Computed values

formula  space group  system  method  remark  result
beta-gallium oxide  -  V_O–Al_Ga complex, on the O site with 3 Ga neighbours at a mean 1.91 Å and the Ga site with 6 O neighbours at a mean 2.00 Å, net spin 0 μB at charge +2 and 1 μB at charge +1, in a metastable form at charge +2  DD-r2SCAN  one charge is never the lowest (negative U); the pair isn't bound at some charges  mass-weighted displacement ΔQ between the charge states (+2/+1) 8.59 amu^½ Å; largest displacement of an atom between the charge states (+2/+1) 0.97 Å
rutile TiO2  P42/mnm  F on O's site, net spin 0 μB at charge +1 and 1 μB at charge 0  DD-r2SCAN  depends on the cell's size  mass-weighted displacement ΔQ between the charge states (+1/0) 2.29 amu^½ Å; largest displacement of an atom between the charge states (+1/0) 0.13 Å
HfZrO4 (HZO)  Pc, no. 7  H_i–W_Hf complex, net spin 1 μB at charge -2 and 0 μB at charge -3, in a metastable form at charge -2  HISS  -  mass-weighted displacement ΔQ between the charge states (-2/-3) 3.12 amu^½ Å; largest displacement of an atom between the charge states (-2/-3) 0.32 Å
corundum (alumina)  -  Na_Al center, net spin 3 μB at charge +1 and 2 μB at charge 0  r2SCAN meta-GGA  the spin is unsure  mass-weighted displacement ΔQ between the charge states (+1/0) 1.07 amu^½ Å; largest displacement of an atom between the charge states (+1/0) 0.10 Å